{"compound": "HfSn3SSe7", "space_group": "P3m1, trigonal", "method": "HSE06+D3", "atomic volume [Å³/atom]": 26.0}